## Mg4Pt2In5 [P2/m]
DFT-r2SCAN results
lightness in the CIE L*a*b* color space: 92
color coordinate a*: -1
b*: 3
CIELAB chroma C*: 3

## Cr2Os3Ir3 [Pm]
DFT-r2SCAN results
cell volume per atom: 13.5 Å3/atom

## TiRhCuIn [F-43m]
DFT-r2SCAN results
reflectivity (450 nm): 45 %
reflectivity (550 nm): 49 %
reflectivity (633 nm): 50 %
reflectivity (650 nm): 52 %

## Zn2P2O7 [P-1]
DFT-r2SCAN results
average electron effective mass: 0.44 mₑ

## W3Al2GeSi3 [C2]
DFT-r2SCAN results
Ge quadrupolar coupling constant C_Q (absolute value): 38.6 MHz
highest nuclear quadrupole resonance frequency of germanium: 6.32 MHz

## ZnIn5Te8 [C2]
r2SCAN+rVV10 results
elastic stiffness constant C44: 10.5 GPa
elastic stiffness constant C55: 5.7 GPa
elastic stiffness constant C66: 10.7 GPa
elastic stiffness constant C15: 0.5 GPa
elastic stiffness constant C25: -0.2 GPa
elastic stiffness constant C35: -0.6 GPa

## Sr2IrPdN [P4/mmm]
DFT-r2SCAN results
σ_abs/V for a small spherical nanoparticle in water at λ = 400–700 nm: 24 μm²/μm³
σ_abs/V for a small spherical nanoparticle in water at λ = 700–1350 nm: 6.5 μm²/μm³

## Rb3CaMg2Br9 [P-3m1]
r2SCAN+rVV10 results
mean net atomic charge of Rb from Bader analysis: 0.88 e
mean net atomic charge of Ca from Bader analysis: 1.54 e
mean net atomic charge of Mg from Bader analysis: 1.72 e
mean net atomic charge of Br from Bader analysis: -0.85 e

## NaEu2Se3 [Immm]
r2SCAN+rVV10 results
magnetization M: 2.17 μB/atom

## InSnBr2Cl [Imm2]
r2SCAN+rVV10 results
number of electrons in occupied 4p states per Br atom: 5.3
occupied Br 4p band center relative to the valence band maximum: -2.96 eV
number of electrons in occupied 3p states per Cl atom: 5.4
occupied Cl 3p band center relative to the valence band maximum: -3.69 eV

## Fe2MnAl [I4mm]
DFT-r2SCAN results
cell volume per atom: 12.7 Å3/atom

## Li3Tl3HgBr8 [R-3m]
r2SCAN+rVV10 results
cell volume per atom: 28.5 Å3/atom

## MgS [R3m]
r2SCAN shifted to the HSE06 gap results
refractive index at 589 nm (E ⊥ c): 2.02
refractive index along the c axis at 589 nm: 2.03
lab value: MgS (B1, Fm-3m): refractive index 2.271 (at 589 nm)

## Pt5GaSn [P4/mmm]
DFT-r2SCAN results
remark: metallic, and in good metals electrons carry most of the heat
B/G ratio: 2.88
longitudinal sound velocity: 4.20 km/s
transverse acoustic velocity: 2.04 km/s
v_m: 2.30 km/s
T_D: 267 K
lower limit of lattice thermal conductivity: 0.70 W/m·K

## Sr6Mg2N [Fm-3m]
DFT-r2SCAN results
average Bader volume of Sr: 27.4 Å³
average Bader volume of Mg: 70.7 Å³
average Bader volume of N: 21.9 Å³

## BaZn2(BO3)2 [P-1]
DFT-r2SCAN results
B/G ratio: 3.12
longitudinal sound velocity: 5.11 km/s
transverse acoustic velocity: 2.42 km/s
v_m: 2.72 km/s
T_D: 341 K
lower limit of lattice thermal conductivity: 0.98 W/m·K